DFT results

r²SCAN predicts that PdPtAuZn (P4mm) has an absorption of a small sphere in water (400 to 700 nm) of 20 μm²/μm³ and an absorption of a small sphere in water (700 to 1350 nm) of 5.7 μm²/μm³.